Cu on the Pd site (Cu_Pd) (next to 6 Ag and 6 Pd) in trigonal Ag₃Pd₂Pt in P-3m1 (25% Cu) was studied in r2SCAN meta-GGA, where its a-axis lattice constant equals 5.634 angstrom, its c-axis length equals 6.907 angstrom, its average distance from the impurity site to the 12 nearest atoms equals 2.808 angstrom and its atomic volume change ΔΩ/Ω0 equals -1.318 %.
Zr2V3Cr in R-3m was studied in r2SCAN meta-GGA, where its a-axis lattice constant equals 5.345 angstrom and its c-axis length equals 11.72 angstrom.
As on the S site (As_S) (site 1 of 3) in monoclinic Sn₃WS₅Se₃ in Cm (1 in 10) was studied in r2SCAN meta-GGA, where its a-axis lattice constant equals 12.84 angstrom, its lattice constant b equals 7.675 angstrom, its c-axis length equals 7.516 angstrom, its average distance from the impurity site to the 3 nearest atoms equals 2.645 angstrom and its atomic volume change ΔΩ/Ω0 equals 1.995 %.
Within rev-vdW-DF2, rhombohedral ScGeBiTe₄ in R3m is found to have an a-axis lattice constant of 4.243 angstrom, a c-axis length of 41.14 angstrom, a ρ_calc of 6.500 g/cm3, a mean nearest-neighbour (NN) spacing of 2.958 angstrom and an avg. interlayer spacing of 13.71 angstrom.